DFT results

Compound & Case & Functional & Remark & O 1s binding energy shift in the initial-state approximation, relative to the O mean in the pristine film [eV] & ΔE$_B$(O 1s, initial state) with respect to the same site in the defect-free cell [eV] \\
\hline
a-InGaZnO$_4$ (cooling rate 3 K/ps) & O atom (bonded to 2 In and 2 Ga; 3.04 Å from the defect) at interstitial H (charge -1; as a hydroxyl; nearest metals Ga at 2.4 Å, Ga at 2.4 Å, In at 2.6 Å, In at 2.7 Å and In at 2.9 Å) & r2SCAN meta-GGA & not checked against measurements; a learned potential made the glass; metals trap two of the electrons, and in HSE06 such forms are almost never as stable as charge +1; without the cell's charged background, about 0.2 eV higher per unit of positive charge; with the core hole its sign may differ & 0.15 & -0.08 \\